crystal	system	theory	remark	D(0 K) [eV]
fragmentation of gaseous BF₂(OH)⁺ to BF(OH)⁺ and a neutral F atom	-	ωB97M-V//ωB97X-D3(BJ)	not checked against measurements	1.90
gas-phase dissociation SiPh(OMe)2⁻ → SiPh(OMe)⁻ + OCH3	-	ωB97M-V//ωB97X-D3(BJ)	not checked against measurements	4.17
gas-phase dissociation GaMe2(NMe3)⁺ → GaMe2⁺ + NMe3	-	ωB97M-V//ωB97X-D3(BJ)	not checked against measurements	1.93
gas-phase dissociation InBr3(NCMe)⁻ (in loosely held pieces) → InBr2(NCMe)⁻ (as loosely held pieces) + Br	NCMe: acetonitrile	ωB97M-V//ωB97X-D3(BJ)	not checked against measurements	2.20
fragmentation of gaseous GeHCl₂⁺ to GeCl₂⁺ and a neutral H atom	-	ωB97M-V//ωB97X-D3(BJ)	not checked against measurements	3.20
dissociation of gaseous InCl₂I⁺ into InClI and Cl⁺	-	ωB97M-V//ωB97X-D3(BJ)	not checked against measurements	6.99
gas-phase dissociation SnCl2(NHMe2)⁻ → SnCl(NHMe2) + Cl⁻	-	ωB97M-V//ωB97X-D3(BJ)	not checked against measurements	1.35
reaction BiH⁺(g) → Bi(g) + H⁺(g)	-	ωB97M-V//ωB97X-D3(BJ)	not checked against measurements	7.68
gas-phase dissociation Pd(O2CH)2⁺ → Pd(O2CH) + O2CH⁺ (rearranged)	-	ωB97M-V//ωB97X-D3(BJ)	not checked against measurements	0.55
gas-phase dissociation CuCp(C2Me2)⁺ → Cu(C2Me2)⁺ + Cp	C2Me2: 2-butyne	ωB97M-V//ωB97X-D3(BJ)	not checked against measurements	2.23
the gas-phase dissociation SnHCl⁻ → SnCl + H⁻	-	ωB97M-V//ωB97X-D3(BJ)	not checked against measurements	3.15
gas-phase dissociation CuCp(NH3)⁺ → CuCp⁺ + NH3	-	ωB97M-V//ωB97X-D3(BJ)	not checked against measurements	2.19
anion dissociation (AsOI⁻ → AsO⁻ + I, gas phase)	-	ωB97M-V//ωB97X-D3(BJ)	not checked against measurements	2.77
gas-phase dissociation Rh(hfac)(C2H4)⁺ → Rh(C2H4) + hfac⁺ (rearranged)	hfac: hexafluoroacetylacetonato	ωB97M-V//ωB97X-D3(BJ)	not checked against measurements	5.78
gas-phase dissociation Sn(allyl)⁻ (rearranged) → Sn + allyl⁻	-	ωB97M-V//ωB97X-D3(BJ)	not checked against measurements; an atom's spin-orbit lowering may be too small	2.20
gas-phase dissociation SnH2⁺ (in loosely held pieces) → SnH + H⁺	-	ωB97M-V//ωB97X-D3(BJ)	not checked against measurements	8.32